Calculations on Y3Al4Ge2 (P-62m) with SevenNet-l3i5 (machine-learned potential) yield a shear modulus (Hill average) of 29.13 GPa, a Young's modulus (Hill average) of 77.48 GPa, an elastic constant C11 of 102.2 GPa, an elastic constant C12 of 55.81 GPa, an elastic constant C13 of 60.21 GPa and an elastic constant C33 of 132.4 GPa.

Calculations on Ag2CuSbSe4 (I-42m) with PBEsol yield a density of states within about 0.2 eV of the Fermi level of 0.360 states/eV per atom, a shear modulus (Hill average) of 13.80 GPa, a Young's modulus (Hill average) of 38.42 GPa, an elastic constant C11 of 68.62 GPa, an elastic constant C12 of 51.65 GPa and an elastic constant C13 of 55.57 GPa.

With RPA@r2SCAN, we obtain for ZrWN2 (P-6m2) a formation energy of -0.73 eV per atom.

Calculations on Na2InBi (Cmcm) with SevenNet-0 (machine-learned potential) yield a formation energy of -0.26 eV per atom.